| Compound | Symmetry | Functional | Result |
|---|---|---|---|
| La5Bi2O12 | C2/m | r2SCAN meta-GGA | width of the transparency window above the lowest plasmon 1.76 eV; energy width of the hyperbolic regime 0.62 eV; chroma C* 3; L* value 46; redness (a*) -2; b* color value (+ yellow, − blue) -3 |
| nitrosonium hexafluoroarsenate | P1 | HSE06 hybrid DFT | theoretical minimum direct band gap 5.19 eV |